First-principles data

r2SCAN meta-GGA gives the dysprosium platinum germanide DyPt₂Ge₂ (space group I4/mmm) a formation enthalpy of -0.86 eV per atom.
r2SCAN meta-GGA predicts that monoclinic Sr$_3$Si$_2$As$_4$ (space group #15) has a formation enthalpy of -1.00 eV per atom.
HSE06 hybrid DFT gives Cs2SiS3 (space group C2/m) a formation enthalpy of -1.26 eV per atom.
HSE06 hybrid DFT predicts that farringtonite Mg$_3$P$_2$O$_8$ has a formation enthalpy of -2.75 eV per atom. In experiments on it, the formation enthalpy is -3780.7 kJ/mol (298 K).
r2SCAN meta-GGA predicts that orthorhombic YLaO$_3$ (space group #62) has a formation enthalpy of -3.76 eV per atom.
HSE06 hybrid DFT gives rhombohedral cadmium zinc telluride (Cd$_4$ZnTe$_5$) (space group #160) a formation enthalpy of -0.59 eV per atom.
r²SCAN+rVV10 predicts that BaSiTeO6 (space group P312) has a formation enthalpy of -2.36 eV per atom.
r²SCAN+rVV10 predicts that monoclinic sodium lanthanum copper telluride (Na$_2$LaCu$_2$Te$_4$) (space group #12) has a formation enthalpy of -0.89 eV per atom.